DFT results

| Formula | Symmetry | Functional | Remark | Result |
|---|---|---|---|---|
| Ga₂InS₂Se | Cm, no. 8 | rev-vdW-DF2 | - | directional harmonic mean hole mass ⟨1/mh*⟩⁻¹ 0.612 m₀ |
| Al₅Sc₃Y₁₆O₃₆ | P1, no. 1 | MVS | doubtful | directional harmonic mean hole mass ⟨1/mh*⟩⁻¹ 5.491 m₀ |
| Al₈Sb₃P₅ | C2, no. 5 | LDA | - | directional harmonic mean hole mass ⟨1/mh*⟩⁻¹ 0.336 m₀ |
| CaPbGeO4 | Fdd2 | LDA | - | directional harmonic mean hole mass ⟨1/mh*⟩⁻¹ 1.374 m₀ |
| CaSr₂O₃ | P-3m1, no. 164 | HLE16 | - | directional harmonic mean hole mass ⟨1/mh*⟩⁻¹ 1.124 m₀ |
| NaLiMnI2Br2 | C2 | PBEsol | - | directional harmonic mean hole mass ⟨1/mh*⟩⁻¹ 2.410 m₀; VRH shear modulus G 4.36 GPa; Young's modulus (Voigt–Reuss–Hill average) 11.11 GPa; highest zone-center phonon frequency of the computed cell 331.8 cm-1; highest spin moment of any atom 4.309 μB; Poisson's ratio (Hill) 0.273 |
| Al5PAsSb3 | Imm2 | r²SCAN+D3(BJ) | - | directional harmonic mean hole mass ⟨1/mh*⟩⁻¹ 0.250 m₀ |
| Zr₄O₄TeS₃ | I4mm, no. 107 | rev-vdW-DF2 | - | directional harmonic mean hole mass ⟨1/mh*⟩⁻¹ 0.539 m₀ |
| InTaOBr4 | C2 | PBEsol | - | directional harmonic mean hole mass ⟨1/mh*⟩⁻¹ 0.464 m₀ |
| PtSnS₃Se | Cm, no. 8 | r²SCAN-L | - | directional harmonic mean hole mass ⟨1/mh*⟩⁻¹ 0.848 m₀ |
| Na4InRh3Se8 | R-3m | rev-vdW-DF2 | - | directional harmonic mean hole mass ⟨1/mh*⟩⁻¹ 0.679 m₀ |
| HgMg₇S₂Te₆ | Pm, no. 6 | r²SCAN | - | directional harmonic mean hole mass ⟨1/mh*⟩⁻¹ 0.430 m₀; alloy formation enthalpy from the R3m parent compounds Mg₄STe₃ and Hg₄STe₃ -9.202 meV/atom |